First-principles data

Within r2SCAN+rVV10 on rescaled rev-vdW-DF2 geometries, the Si-terminated ZrSi2(021) surface with one Si atom at 0.4 Å depth replaced by Mo (axes c < a < b, Mo relaxes off the site) (remark: the same calculation in rev-vdW-DF2 missed its lab check on pure metals; a host atom moved far off its site) is found to have a substitutional formation energy E_form (Mo supplied by solid molybdenum, Si removed to solid silicon) of 1.55 eV and a segregation energy relative to the equivalent site 5.3 Å below the surface (negative if this site is favored) of -1.18 eV.

Within DFT-r2SCAN, migration of the molybdenum interstitial in ferroelectric orthorhombic hafnium oxide (path: the lowest for long-range travel along one line, charge +2) (remark: a change of spin could lower the barrier; a rival form or path lies close; not checked against measurements) is found to have a ΔP_min, lowest principal value of the transition-state elastic dipole tensor less the orientational average of the ground-state one (P > 0 for expansion) of -17.2 eV, a middle eigenvalue of ΔP = P_saddle − ⟨P_ground state⟩, with ⟨ ⟩ the average over orientations (positive for lattice expansion) of 5.3 eV and a ΔP_max, largest principal elastic dipole of the transition state after subtracting the orientation-averaged ground-state dipole (positive for dilatation of the crystal) of 10.8 eV.